{"formula": "Ge3SSe3Te2", "sg": "P3m1", "case": "-1.2% biaxial strain in the (0001) plane", "xc": "r2SCAN+rVV10", "mean density of states in a window of roughly ±0.2 eV centred on E_F [states/eV per atom]": 0.485}
{"formula": "Cd2CsNaSb2", "sg": "#164", "case": "-3% uniaxial strain along [1-100]", "xc": "DFT (PBEsol)", "mean density of states in a window of roughly ±0.2 eV centred on E_F [states/eV per atom]": 0.048, "energy difference ΔE with respect to the unstrained lattice [meV atom⁻¹]": 4.780, "σ (uniaxial, tension positive) [GPa]": -1.597}
{"formula": "NNi3", "sg": "#182", "case": "+2% biaxial strain in the (10-10) plane", "xc": "hybrid DFT (HSE06)", "mean density of states in a window of roughly ±0.2 eV centred on E_F [states/eV per atom]": 0.350, "energy difference ΔE with respect to the unstrained lattice [meV atom⁻¹]": 7.254, "mean in-plane stress (negative in compression) [GPa]": 5.929}
{"formula": "AsB3GaN3", "sg": "#156", "xc": "DFT (r2SCAN)", "mean density of states in a window of roughly ±0.2 eV centred on E_F [states/eV per atom]": 0.064, "shear modulus (VRH average) [GPa]": 106.4, "aggregate Young's modulus Y (VRH) [GPa]": 274.6, "C11 [GPa]": 331.6, "C12 [GPa]": 184.4, "C13 [GPa]": 86.72}
{"formula": "CoHf2Si2", "sg": "#12", "case": "+3% biaxial strain in the (001) plane", "xc": "DFT (LDA)", "mean density of states in a window of roughly ±0.2 eV centred on E_F [states/eV per atom]": 0.689}
{"formula": "C2NbZr", "sg": "#187", "case": "at 5 GPa", "xc": "DFT (PBEsol)", "mean density of states in a window of roughly ±0.2 eV centred on E_F [states/eV per atom]": 0.487, "mean Fermi speed [10⁵ m/s]": 4.614}
{"formula": "LaNiRuSi2", "sg": "#129", "xc": "DFT (r2SCAN)", "mean density of states in a window of roughly ±0.2 eV centred on E_F [states/eV per atom]": 0.493}
{"formula": "CuGaInO4", "sg": "#160", "xc": "rVV10", "mean density of states in a window of roughly ±0.2 eV centred on E_F [states/eV per atom]": 0.334, "spin polarization P close to the Fermi level [%]": -94.73, "largest single-site spin moment (m_max) [Bohr magnetons]": 0.626}
{"formula": "S4Se2TaW2", "sg": "#156", "case": "+2.25% biaxial strain in the (0001) plane", "xc": "rMGGAC", "remark": "doubtful: the result may have an error that comes from the set-up or the analysis", "mean density of states in a window of roughly ±0.2 eV centred on E_F [states/eV per atom]": 0.269}
{"formula": "tetragonal BCr", "case": "at 10 GPa", "xc": "PBEsol+SOC", "mean density of states in a window of roughly ±0.2 eV centred on E_F [states/eV per atom]": 0.504}
{"formula": "TiW2", "sg": "#63", "case": "on the lattice of W2Mo", "xc": "BLYP", "mean density of states in a window of roughly ±0.2 eV centred on E_F [states/eV per atom]": 0.888}
{"formula": "rock-salt HgSe", "sg": "Fm-3m", "case": "at 4.5 GPa", "xc": "hybrid DFT (HSE06)", "mean density of states in a window of roughly ±0.2 eV centred on E_F [states/eV per atom]": 0.378, "mean Fermi speed [10⁵ m/s]": 7.074}